DFT results

1. InNbO3 (R3m): DD-RSH-CAM with spin-orbit coupling theoretical electronic band gap 1.41 eV
2. tetragonal Cu2BeGeSe4 (I-4): r²SCAN magnetic moment 0.00 μB/atom
3. monoclinic Bi3TeSe6 (P21/m): r²SCAN+rVV10 magnetic moment 0.00 μB/atom
4. RaLa2Al2O7 (I4/mmm): HSE magnetic moment 0.00 μB/atom
5. tetragonal MgIrH2(112) surface (P4/mmm): GGA-PBEsol (remark: perhaps lowered by a distortion) surface energy γ 1.17 J/m^2
6. trigonal Mg10N (P-3m1): phonons alone in r²SCAN, at 300 K electron λ_mfp (300 K, r2SCAN) 18.8 nm
7. monoclinic As2S3 (C2): r²SCAN+rVV10 magnetic moment 0.00 μB/atom
8. orthorhombic SnO (Pca21): r²SCAN+rVV10 formation energy -1.41 eV/atom; vs lab value: SnO (P4/nmm): formation enthalpy -286.8 kJ/mol
9. cubic Mg3P2 (Pn-3m): r²SCAN formation energy -0.63 eV/atom; vs lab value: Mg3P2 (Ia-3): formation enthalpy -464.6 kJ/mol (298 K, relative to white phosphorus)
10. rhombohedral Co3InSnS2 (R-3m), temperature: 300: Boltzmann equation in PET-MAD, on a structure that the potential relaxed and DFT didn't coherence (tunnelling) conductivity normalised to total κ_L at room temperature (BTE, MLIP force constants) 3.72 %, relative contribution of four-phonon processes to the scattering of heat-carrying modes at room temperature, from the Boltzmann transport equation with a machine-learned potential 13.3 %, MLIP-BTE mean free path Λ_50 at 50% thermal conductivity accumulation at room temperature 10.3 nm, lattice thermal conductivity κ_a at room temperature (Boltzmann transport, ML potential) 4.51 W m⁻¹ K⁻¹, MLIP-BTE κ_l ∥ b at room temperature 4.51 W m⁻¹ K⁻¹, MLIP-based BTE lattice thermal conductivity along c at room temperature 2.66 W m⁻¹ K⁻¹
11. cubic Ca2Ge (Fm-3m), temperature: 300: r²SCAN r2SCAN-BTE phonon thermal conductivity at room temperature, maximised over all directions 6.50 W m⁻¹ K⁻¹, isotopically pure average lattice thermal conductivity at room temperature (r2SCAN, BTE) 6.77 W m⁻¹ K⁻¹, 4ph scattering rate Γ_4ph normalised by the total rate for heat-carrying modes at room temperature (BTE with r2SCAN force constants) 9.0 %, Λ at κ_cum/κ_L = 0.5 (r2SCAN phonon BTE, 300 K) 15.1 nm, lattice thermal conductivity along the a axis at room temperature from the Boltzmann transport equation with r2SCAN 6.50 W m⁻¹ K⁻¹, r2SCAN lattice thermal conductivity κ_L in the b direction at room temperature from the phonon Boltzmann equation 6.50 W m⁻¹ K⁻¹
12. monoclinic Y2B5 (P21/c): r²SCAN, Reuss's bound at 300 K B_R (300 K, r2SCAN) 123.7 GPa
13. monoclinic Na6CaBi2Mg2HgO12 (P2): r²SCAN formation energy -1.80 eV/atom
14. zircon-type USiO4: r²SCAN+U magnetic moment 0.00 μB/atom
15. tetragonal Ti2VMn5Co4Ge4 (P-42m): r²SCAN elastic shear modulus 110 GPa, Young's modulus E 271 GPa
16. orthorhombic CuHg2AlTe4 (Pmn21), temperature: 300, bands: hse06, carriers: electrons, doping: 19: strained cells' stresses (r²SCAN) AMSET input longitudinal modulus 71 GPa
17. tetragonal ScMnCo4Sn2 (I41/amd): GGA-PBEsol formation energy -0.25 eV/atom
18. monoclinic V2WO8 (Cm): r²SCAN+rVV10 ρ_calc 4.90 g/cc, E_hull (compound itself excluded from the hull) 27 meV atom⁻¹, crystal binding energy relative to isolated atoms 6.15 eV/atom
19. monoclinic ZnTi2N3 (C2/m): r²SCAN mean atomic volume 9.7 Å3/atom
20. TiTaRe2 (R-3m), (01-18) surface: GGA-PBEsol surface energy γ 3.32 J/m^2
21. RbHf2TaO7 (Pnma): r²SCANh optical permittivity ε_opt 3.33, minimum optical phonon frequency at q = 0 13 cm-1, highest zone-centre vibrational frequency including the LO shift 967 cm-1
22. monoclinic (NO)(PF6) (Pc): HSE theoretical electronic band gap 4.67 eV
23. orthorhombic KLiBaMgP2 (Pmma): r²SCAN magnetic moment 0.00 μB/atom
24. Cs2NiGeO4 (Pca21): r²SCAN+U bulk modulus 63 GPa